First-principles data

Compound & Symmetry & Case & Functional & Cell volume per atom [Å³ per atom] \\
\hline
La32O31Se8S16F & Pmm2 & ISPIN = 1 & r²SCAN & 20.5 \\
Ga3F8 & Cc & - & r²SCAN & 12.3 \\
Pd2Y2O7 & Fd-3m & - & r²SCAN+rVV10 & 11.8 \\
Ba18Y11RhMo6O54 & P-1 & - & r²SCAN & 15.2 \\
BaCa4O5 & I4/m & - & r²SCAN & 15.4 \\
B20 RuGe & - & - & r²SCAN & 14.3 \\
Zr5H6S4 & I4/mmm & - & r²SCAN & 12.2 \\
BiSbO6H2 & P1 & - & r²SCAN+D4 & 11.8 \\